Simulation summary

## HfOHI (#166)
TASK results
theoretical smallest direct gap: 3.279 eV

## W2SrBa2O9 (#166)
SCAN0 results
theoretical smallest direct gap: 5.146 eV

## ordered CaS0.5Se0.5 (#123), biaxial ε∥ = +0.75%, (001) plane
TASK results
theoretical smallest direct gap: 3.656 eV

## Sc3InN4 (Cmmm)
HSE06 hybrid DFT results
theoretical smallest direct gap: 1.868 eV

## NaMg4As3 (R-3m)
HSE06 hybrid DFT results
theoretical smallest direct gap: 1.583 eV

## CaSrRbO6I (#146), at 10 GPa
PBEsol0 results
theoretical smallest direct gap: 6.728 eV

## RhSrKH6 (#216)
RS-DDH results
theoretical smallest direct gap: 5.637 eV

## BiAgNa2 (#63)
HSE06 hybrid DFT results
theoretical smallest direct gap: 0.967 eV

## B6N5P (#25)
GFN1-xTB (tight binding) results
theoretical smallest direct gap: 3.093 eV

## Zn2HgCd3Te6 (#156), at 1.5 GPa
HSE06 hybrid DFT results
theoretical smallest direct gap: 1.172 eV

## Mg2La2CuAgP4 (Cm)
HSE12 results
theoretical smallest direct gap: 1.378 eV

## SnSi2 (#119), biaxial ε∥ = +1%, (001) plane
B3LYP results
theoretical smallest direct gap: 1.484 eV